Simulation summary

## CuCoSnSe$_4$ (Imma)
DFT-LDA results
N(E) within ~0.4 eV of E$_F$: 0.434 states/eV per atom

## CdZn$_2$Te$_3$ (Imm2), (010) slab, 6.6 Å thick film
DFT-LDA results
electron affinity χ: 4.0 eV

## Ca$_2$Pd$_3$AuGa$_4$ (C222)
DFT (PBEsol) results
N(E) within ~0.4 eV of E$_F$: 0.506 states/eV per atom

## ordered MgS$_{0.8}$Se$_{0.2}$ (I4/mmm), (100) slab, 5.6 Å thick film
HISS results
calculated smallest valence-to-conduction band gap at the same k-point: 1.183 eV